DFT results

formula	case	theory	remark	E_seg at the most stable site vs. the same site type in bulk CoSi2 (negative if bound) [eV]
Cu substituting for Co at the Σ9 (221)[1-10] symmetric tilt grain boundary of fluorite CoSi2	with 0.79 solute atoms per square nanometre	PBEsol	not checked against measurements	-0.07